DFT results

compound	space group	system	expt.	theory	result
Ba2NiAlN3	#14	-	-	r2SCAN+rVV10	highest magnetic moment on any atom 1.05 μ_B; magnetization 0.00 T; energy change from FM to the most stable non-FM ordering -33 meV per magnetic atom
MnCuZnP2	#26	-	-	r2SCAN+rVV10	crystal density 5.26 g/cc; signed distance to the hull of all other phases (positive above) 124 meV per atom; atomisation energy per atom 3.51 eV atom⁻¹; density of states at the Fermi level 0.25 per eV per atom
MoMn2Co3B3	#51	double counting: fixed, bands: r2scan, kelvin: 600	-	r2SCAN+DMFT at 600 K with a fixed double counting, paramagnetic	charge gap of the paramagnetic DMFT solution 0.0 eV; DMFT instantaneous local magnetic moment 2.64 μ_B
MgInO2	#59	-	-	r2SCAN meta-GGA	crystal density 4.91 g/cc; signed distance to the hull of all other phases (positive above) 43 meV per atom; atomisation energy per atom 4.66 eV atom⁻¹
Cr7Ge	R-3m	-	-	r2SCAN meta-GGA	magnetic moment 0.25 μ_B/atom
silver metagermanate (Ag2GeO3)	#36	-	Ag2GeO3 (phase not stated): band gap = 1.8 eV	DD-r2SCANH with spin-orbit coupling	calculated E_gap 1.64 eV
Tl4TiO4	#127	-	-	r2SCAN meta-GGA	crystal density 7.15 g/cc; signed distance to the hull of all other phases (positive above) 85 meV per atom; atomisation energy per atom 4.23 eV atom⁻¹
NaTlRhMo2O3(PO4)3	#2	-	-	r2SCAN+U	crystal density 4.70 g/cc; signed distance to the hull of all other phases (positive above) 43 meV per atom
TiIrO4	#7	-	-	r2SCAN meta-GGA	E_f -2.08 eV atom⁻¹
KFe2Ge3O8(OH)3	#176	-	-	r2SCAN+U	highest magnetic moment on any atom 4.03 μ_B; magnetization 0.00 T; energy change from FM to the most stable non-FM ordering -7 meV per magnetic atom
Ga2Ge	#63	-	-	r2SCAN meta-GGA	atomic volume 20.2 Å3/atom
SrLa2NiTe5	#62	-	-	r2SCAN meta-GGA	crystal density 6.03 g/cc; signed distance to the hull of all other phases (positive above) 140 meV per atom; atomisation energy per atom 4.26 eV atom⁻¹